PBEsol + Boltzmann transport with a constant mean free path predicts that S-Al2CuMg (r2SCAN-relaxed structure, a < c < b) (remark: the same calculation in r2SCAN missed its lab check) has a weak-field ordinary Hall coefficient at 295 K with the magnetic field along the a axis of 2.81 ×10⁻¹⁰ m³/C, a low-field Hall coefficient R0 for H ∥ b at T = 295 K of 3.40 ×10⁻¹⁰ m³/C, an ordinary weak-field Hall coefficient at 295 K with the field along the c axis (negative for electron-like carriers) of 2.69 ×10⁻¹⁰ m³/C and an ordinary ⟨RH⟩ (295 K, B → 0, orientation average) of 2.97 ×10⁻¹⁰ m³/C.